{"formula": "splitting of surface-bound CH3CH2I into surface-bound CH3CHI and one H adatom on Ru(0001) with C6H5C2H5 preadsorbed at an areal density of 1.3 nm⁻²", "case": "1.59 nm² cell, PhEt: ethylbenzene", "xc": "r²SCAN+rVV10//rev-vdW-DF2", "remark": "the same calculation in rev-vdW-DF2 missed its lab check on clean surfaces' barriers; the clean surface's cell may differ in width; the clean surface's value is doubtful; further bonds break past the saddle; the top lies below the separated reactants or products", "transition-state energy relative to that on the clean surface, both referenced to the gas phase [eV]": 1.05}
{"formula": "gas-phase reaction Ru(cyclo[CHCHCHCHN])(EtCp) + C6H5OH → Ru(OC6H5)(cyclo[CHCHCHCHN]) + EtCpH", "case": "second reactant: a molecular model of a phenolic hydroxyl; surface modeled: an oxidised carbon mask, or a resist; EtCpH: 1-ethylcyclopentadiene", "xc": "PW6B95-D3(BJ)//ωB97X-D3(BJ)", "remark": "not checked against measurements; the saddle lies below the separated products; part of the path wasn't followed, so the barrier may be higher", "ΔH‡(298 K) relative to separated reactants on the singlet surface [kJ/mol]": 185.2}
{"formula": "indium zinc oxide (amorphous, 1 In per 3 Zn)", "case": "18 O atoms (those within 4 Å of the defect) at an O vacancy with one H 3.9 Å away (charge -1; as H on metal; the missing O was bonded to 1 In and 3 Zn; the metals nearest to the vacant site are Zn at 1.5 Å, Zn at 1.7 Å, Zn at 1.8 Å, Zn at 2.6 Å and Zn at 2.9 Å)", "xc": "r2SCAN", "remark": "not checked against measurements; a learned potential made the glass; metals trap two of the electrons, and in HSE06 such forms are almost never as stable as charge +1; without the cell's charged background, about 0.2 eV higher per unit of positive charge", "initial-state ⟨EB(defect) − EB(no defect)⟩ for the O 1s level of the same atoms [eV]": -0.06}
{"formula": "CdTe (cadmium telluride)", "sg": "F-43m", "case": "pure shear stress on the (110) plane in the [1-10] direction", "xc": "r2SCAN", "min. phonon freq. (35% shear strain, small-supercell q-points, excl. Γ acoustic modes, imaginary if < 0) [THz]": 0.62, "min. phonon freq. (45.5% shear strain, small-supercell q-points, excl. Γ acoustic modes, imaginary if < 0) [THz]": 0.16}
{"formula": "a-In–Ga–Zn–O with cation ratio In:Ga:Zn = 1:4:1", "case": "Ga atom (bonded to 5 O; 3.70 Å from the defect) at interstitial H (charge -1; as H on metal; nearest metals Ga at 1.8 Å, In at 1.9 Å, Ga at 2.8 Å, Ga at 3.0 Å and Zn at 3.2 Å)", "xc": "LAK on r²SCAN geometries", "remark": "such values missed their lab check; a learned potential made the glass; usually not the lowest form at this charge", "gallium-71 quadrupolar coupling C_Q [MHz]": -6.6}
{"formula": "reaction in which HO2⁻ in water oxidizes the silicon–silicon bond of the Si model cluster Si(SiH3)F2-SiH3", "case": "etchant 1 mol dm⁻³, 1 additional explicit solvent water, stepwise oxidation", "xc": "ωB97M-V/SMD//B3LYP-D4", "remark": "this method missed its lab check; no saddle was found, so a constrained structure stands in for it; with so few waters the separated reactants lie too high, so the etchant seems too reactive", "ΔE_elec of TS1 (Si-O formation) vs. separated reactants [kJ/mol]": -31.0}
{"formula": "NH2NH* → NH2N* + H* on Ir(100)", "xc": "harmonic transition-state theory on r²SCAN+rVV10//rev-vdW-DF2", "remark": "the same calculation in rev-vdW-DF2 missed its lab check on barriers", "log10 of the forward rate constant in s⁻¹ at 200 °C": 3.5, "log10 of the forward rate constant in s⁻¹ at 300 °C": 5.4, "log10 of the forward rate constant in s⁻¹ at 400 °C": 6.8, "300 °C reverse rate constant per site at unit coverages, log10(k/s⁻¹)": 1.7}
{"formula": "MgZn3Se4", "sg": "P-43m", "case": "C_Zn defect, atomically ordered alloy", "xc": "r2SCAN", "remark": "the spin is unsure", "unpaired-electron count n_unp at a net charge of +2": 0.0, "unpaired-electron count n_unp at a net charge of +1": 1, "unpaired-electron count n_unp at a net charge of 0": 0.0, "unpaired-electron count n_unp at a net charge of -1": 1, "unpaired-electron count n_unp at a net charge of -2": 2, "unpaired-electron count n_unp at a net charge of -3": 1}
{"formula": "the gas-phase dissociative ionization e⁻ + NbO(OH)(OiPr)2 → NbO(OH)(OiPr)⁺ + OiPr + 2 e⁻", "xc": "PBE0-D3(BJ)//ωB97X-D3(BJ)", "remark": "not checked against measurements", "thermochemical threshold Eth(0 K) [eV]": 11.77}
{"formula": "bare (-111) surface of monoclinic HfO2", "case": "Se atom (in HSe; bonded to H, and to 2 Hf of the surface) of reacted H2Se (split into HSe (on Hf) and H (on O)), surface coverage 0.76 nm⁻²", "xc": "HSE06 ΔSCF on r²SCAN+rVV10 geometries", "remark": "not checked against measurements; other products may be lower", "Se 3d5/2 binding energy shift relative to Se bonded to 2 H in gas-phase H2Se [eV]": -2.93}
{"formula": "the reaction AlH2Cl* → AlHCl* + H* on Al-terminated Ni2Al3(10-11)", "xc": "harmonic transition-state theory on rev-vdW-DF2", "remark": "this method missed its lab check on barriers", "log10 of the forward rate constant in s⁻¹ at 200 °C": 8.6, "log10 of the forward rate constant in s⁻¹ at 300 °C": 9.4, "log10 of the forward rate constant in s⁻¹ at 400 °C": 10.0, "300 °C reverse rate constant per site at unit coverages, log10(k/s⁻¹)": 8.9, "log10 of the fraction of gas-phase collisions with the surface that lead to reaction at 300 °C": 0.0}
{"formula": "aqueous conversion of [Hf(C2H4NO2)(C2H5NO2)(OH)(H2O)3]²⁺ (pentagonal bipyramidal, singlet, ligand bound by 1 amine N and 2 carboxyl O, protonated at amine N) to [Hf(C2H5NO2)2(OH)2(H2O)2]²⁺ (pentagonal bipyramidal, singlet, ligand bound by 3 carboxyl O, protonated at amine N ×2)", "case": "balanced by liquid water; ligand, in any protonation state: glycinate", "xc": "ωB97M-V/SMD//B3LYP-D4 with 12 explicit outer waters and a learned potential's vibrations", "remark": "not checked against measurements; unsure by about 10 kJ/mol", "standard Gibbs energy difference (products − reactants) at 25 °C [kJ/mol]": 23.0}